Calculated properties

- WZrS$_3$Se, 2D slab: PBEsol calculated band-gap energy 0.0 eV